Simulation summary

Calculations on InGaPAs (space group Pmm2) (1 + 1 superlattice) with GGA-PBEsol (remark: doubtful: the gap is so narrow that the bands may be inverted) yield a reciprocal of the direction-averaged inverse hole effective mass of 0.063 m₀. With MACE-MPA-0 (machine-learned potential), we obtain for BaCaAl4Pb2Si2 (space group P3m1) (1 + 1 superlattice) a bulk elastic modulus of 43 GPa. With r²SCAN, we obtain for NiAs-type CrTe (space group P63/mmc) a calculated bandgap energy of 0.00 eV. When it is measured, the band gap is 0 eV (B8_1 (NiAs type), metallic, no gap). With GGA-PBE, we obtain for Mo6IrPt (space group P-4m2) (2 + 2 superlattice) a N(E) within ~0.4 eV of E_F of 1.052 states/eV per atom. Calculations on rock-salt ZnS (space group Fm-3m) with r²SCAN yield a theoretical density of 4.985 g/cm³, a mean nearest-neighbour (NN) spacing of 2.532 Å, a lattice parameter along the a axis of 5.063 Å and an average nearest-neighbor distance around Zn (CN = 6) of 2.532 Å. In the lab, ZnS (hexagonal, P63mc) shows a density of 4.09 g/cm³. Calculations on In2AlGaPAs3 (space group R3m) (1 + 1 superlattice) with GGA-PBE yield a calculated bandgap energy of 0.00 eV. With GGA-PBE, we obtain for AlInGa2SbAs3 (space group R3m) (2 + 2 superlattice) a theoretical density of 4.866 g/cm³, a mean nearest-neighbour (NN) spacing of 2.546 Å, a lattice parameter along the a axis of 4.223 Å, a c-axis length of 83.20 Å, an average nearest-neighbor distance around In (CN = 4) of 2.685 Å and an average nearest-neighbor distance around Al (CN = 4) of 2.564 Å. With r²SCAN, we obtain for strontium dioxide (space group I4/mmm) an E_form of -2.09 eV atom⁻¹. In experiments on it, the formation enthalpy is -633.4 kJ/mol (298 K). With PET-OMat-S+D3(BJ) (machine-learned potential), we obtain for CdMgZn2Se4 (space group P3m1) a bulk elastic modulus of 55 GPa. Calculations on Pd2GeSi (space group Pmn21) with PW91 yield an E_form of -0.45 eV atom⁻¹. With r2SCAN+rVV10, we obtain for an ultrathin sheet of Hf2N2IBr (two layers, turned 180°, I over N) a calculated bandgap energy of 0.83 eV. Calculations on In2MgZnSi2N6 (space group P1) (2 + 2 superlattice) with r²SCAN yield a volume per atom of 11.9 Å3/atom. With r²SCAN, we obtain for Ag2CuSn (space group Pm) a N(E) within ~0.4 eV of E_F of 0.249 states/eV per atom. With DFT-LDA, we obtain for Sn2SSe (space group Pmn21) a volume per atom of 24.4 Å3/atom. With PBE+D3(BJ), we obtain for tungsten sulfide selenide (space group R3m) (4 + 4 superlattice) a theoretical density of 8.770 g/cm³, a mean nearest-neighbour (NN) spacing of 2.460 Å, a lattice parameter along the a axis of 3.218 Å, a c-axis length of 74.71 Å, an average nearest-neighbor distance around S (CN = 3) of 2.415 Å and an average nearest-neighbor distance around Se (CN = 3) of 2.525 Å. With r²SCAN, we obtain for ZrTiN2 (space group P-6m2) (1 + 1 superlattice) a N(E) within ~0.4 eV of E_F of 0.296 states/eV per atom.